Calculated properties

Crystal & Theory & E$_{rel}$ (start = 0) [eV] \\
\hline
Si: the Si(001) surface with 1 N and 1 H added, and 3 Si removed, structure 4d7c86 & PBEsol & -1.17 \\